a-InGaZnO₄ (low density, 4.75 g/cc), Ga atom (bonded to 4 O at 1.81 to 1.90 Å) (the higher in coupling of 2 such), quenched, defect-free, sample ID 1 by r2SCAN with semicore states (remark: such values missed their lab check; a learned potential made the glass; the sign means little, as η is near 1) -> C_Q (e²qQ/h) of ⁷¹Ga 19.3 MHz